Task: estimate the PW6B95-D3(BJ)//ωB97X-D3(BJ) result for the gas-phase ligand exchange PtH2(CH3)Cp + SiH4 → PtH3Cp + SiH3CH3 (remark: not checked against measurements; part of the path wasn't followed, so the barrier may be higher; a far lower saddle may exist).
Answer: enthalpy of the singlet transition state relative to the separated reactants at 298 K 177.0 kJ/mol

Q: What does r2SCAN-D4//ωB97X-D3(BJ) give for the gas-phase protolysis SiCl3NH2 + NH3 → SiCl2(NH2)2 + HCl (remark: the same calculation in ωB97M-V missed its lab check on activation energies)?
A: The enthalpy of the singlet transition state relative to the separated reactants at 298 K is 24.4 kJ/mol.

Task: estimate the ωB97M-V//ωB97X-D3(BJ) result for the gas-phase protolysis MoCp2Cl2 + HCl → MoCpCl3 + CpH (remark: this method missed its lab check on activation energies; part of the path wasn't followed, so the barrier may be higher).
Answer: activation enthalpy ΔH‡ at 298 K for the triplet pathway from isolated reactants 123.9 kJ/mol

Task: estimate the r2SCAN-D4//ωB97X-D3(BJ) result for the gas-phase protolysis WH2Cp2 + (CH3)3CNH2 → WH((CH3)3CNH)Cp2 + H2 (remark: the same calculation in ωB97M-V missed its lab check on activation energies).
Answer: enthalpy of the singlet transition state relative to the separated reactants at 298 K 258.0 kJ/mol